First-principles data

| Crystal | Case | Theory | Remark | Result |
|---|---|---|---|---|
| pair of neutral He and Cd atoms in vacuum | pair energy minus the sum of the isolated-atom energies, lowest state found | scalar-relativistic ωB97M-V | not checked against measurements | pair interaction energy at an interatomic distance of 1.3 Å 6.929 eV; pair interaction energy at an interatomic distance of 1.4 Å 4.907 eV; pair interaction energy at an interatomic distance of 1.5 Å 3.547 eV; pair interaction energy at an interatomic distance of 1.6 Å 2.611 eV; pair interaction energy at an interatomic distance of 1.8 Å 1.471 eV; pair interaction energy at an interatomic distance of 2 Å 0.854 eV |
| pair of neutral Si and Pb atoms in vacuum | pair energy minus the sum of the isolated-atom energies, lowest state found | scalar-relativistic ωB97M-V | not checked against measurements | pair interaction energy at an interatomic distance of 0.25 Å 10676.9 eV; pair interaction energy at an interatomic distance of 0.3 Å 6863.6 eV; pair interaction energy at an interatomic distance of 0.35 Å 4640.8 eV; pair interaction energy at an interatomic distance of 0.4 Å 3245.0 eV; pair interaction energy at an interatomic distance of 0.45 Å 2317.3 eV; pair interaction energy at an interatomic distance of 0.5 Å 1688.8 eV |
| pair of neutral O and Te atoms in vacuum | pair energy minus the sum of the isolated-atom energies, lowest state found | scalar-relativistic MP2 | not checked against measurements | pair interaction energy at an interatomic distance of 1.1 Å 39.29 eV; pair interaction energy at an interatomic distance of 1.2 Å 20.86 eV; pair interaction energy at an interatomic distance of 1.3 Å 9.561 eV; pair interaction energy at an interatomic distance of 1.4 Å 2.824 eV; pair interaction energy at an interatomic distance of 1.5 Å -1.043 eV; pair interaction energy at an interatomic distance of 1.6 Å -3.125 eV |
| pair of neutral Y and Te atoms in vacuum | pair energy minus the sum of the isolated-atom energies, lowest state found | scalar-relativistic ωB97M-V | not checked against measurements | pair interaction energy at an interatomic distance of 1.4 Å 56.00 eV; pair interaction energy at an interatomic distance of 1.5 Å 38.80 eV; pair interaction energy at an interatomic distance of 1.6 Å 26.52 eV; pair interaction energy at an interatomic distance of 1.8 Å 10.89 eV; pair interaction energy at an interatomic distance of 2 Å 2.659 eV; pair interaction energy at an interatomic distance of 2.2 Å -1.414 eV |
| pair of neutral Ru and Lu atoms in vacuum | pair energy minus the sum of the isolated-atom energies, lowest state found | scalar-relativistic Hartree-Fock | not checked against measurements | pair interaction energy at an interatomic distance of 1.4 Å 29.18 eV; pair interaction energy at an interatomic distance of 1.5 Å 17.75 eV; pair interaction energy at an interatomic distance of 1.6 Å 10.80 eV; pair interaction energy at an interatomic distance of 1.8 Å 4.214 eV; pair interaction energy at an interatomic distance of 2 Å 1.672 eV |
| pair of neutral Rh and Re atoms in vacuum | pair energy minus the sum of the isolated-atom energies, lowest state found | scalar-relativistic ωB97M-V | not checked against measurements; lacks spin-orbit coupling, which matters here | pair interaction energy at an interatomic distance of 1.8 Å 1.431 eV; pair interaction energy at an interatomic distance of 2 Å -1.157 eV; pair interaction energy at an interatomic distance of 2.2 Å -1.815 eV |
| pair of neutral Ge and Xe atoms in vacuum | pair energy minus the sum of the isolated-atom energies, lowest state found | scalar-relativistic r²SCAN | not checked against measurements | pair interaction energy at an interatomic distance of 0.7 Å 836.6 eV; pair interaction energy at an interatomic distance of 0.8 Å 509.7 eV; pair interaction energy at an interatomic distance of 0.9 Å 314.8 eV; pair interaction energy at an interatomic distance of 1 Å 201.0 eV; pair interaction energy at an interatomic distance of 1.1 Å 133.1 eV; pair interaction energy at an interatomic distance of 1.2 Å 90.51 eV |
| pair of neutral Sr and Cs atoms in vacuum | pair energy minus the sum of the isolated-atom energies, lowest state found | scalar-relativistic r²SCAN | not checked against measurements | pair interaction energy at an interatomic distance of 0.8 Å 626.1 eV; pair interaction energy at an interatomic distance of 0.9 Å 405.1 eV; pair interaction energy at an interatomic distance of 1 Å 275.2 eV; pair interaction energy at an interatomic distance of 1.1 Å 192.6 eV; pair interaction energy at an interatomic distance of 1.2 Å 137.1 eV; pair interaction energy at an interatomic distance of 1.3 Å 98.25 eV |
| neutral He atom interacting with a second neutral He atom in vacuum | pair energy minus the sum of the isolated-atom energies, lowest state found | scalar-relativistic ωB97M-V | the same calculation in r2SCAN missed its lab check on noble gases' repulsion below 80 eV | pair interaction energy at an interatomic distance of 0.25 Å 88.12 eV; pair interaction energy at an interatomic distance of 0.3 Å 65.17 eV; pair interaction energy at an interatomic distance of 0.35 Å 50.87 eV; pair interaction energy at an interatomic distance of 0.4 Å 40.59 eV; pair interaction energy at an interatomic distance of 0.45 Å 32.97 eV; pair interaction energy at an interatomic distance of 0.5 Å 27.11 eV |
| pair of neutral N and Lu atoms in vacuum | pair energy minus the sum of the isolated-atom energies, lowest state found | scalar-relativistic CCSD(T) | not checked against measurements; less sure, as one determinant describes the pair poorly | pair interaction energy at an interatomic distance of 1 Å 40.88 eV; pair interaction energy at an interatomic distance of 1.1 Å 22.85 eV; pair interaction energy at an interatomic distance of 1.2 Å 12.33 eV; pair interaction energy at an interatomic distance of 1.4 Å 1.846 eV |
| pair of neutral Ni and Ba atoms in vacuum | pair energy minus the sum of the isolated-atom energies, lowest state found | scalar-relativistic Hartree-Fock | not checked against measurements | pair interaction energy at an interatomic distance of 0.3 Å 9404.6 eV; pair interaction energy at an interatomic distance of 0.35 Å 6319.8 eV; pair interaction energy at an interatomic distance of 0.4 Å 4438.9 eV; pair interaction energy at an interatomic distance of 0.45 Å 3126.6 eV; pair interaction energy at an interatomic distance of 0.5 Å 2230.9 eV; pair interaction energy at an interatomic distance of 0.6 Å 1224.0 eV |
| pair of neutral Sb and Te atoms in vacuum | pair energy minus the sum of the isolated-atom energies, lowest state found | scalar-relativistic PBE0 | not checked against measurements | pair interaction energy at an interatomic distance of 0.8 Å 763.0 eV; pair interaction energy at an interatomic distance of 0.9 Å 486.1 eV; pair interaction energy at an interatomic distance of 1 Å 308.9 eV; pair interaction energy at an interatomic distance of 1.1 Å 198.7 eV; pair interaction energy at an interatomic distance of 1.2 Å 130.1 eV; pair interaction energy at an interatomic distance of 1.3 Å 86.66 eV |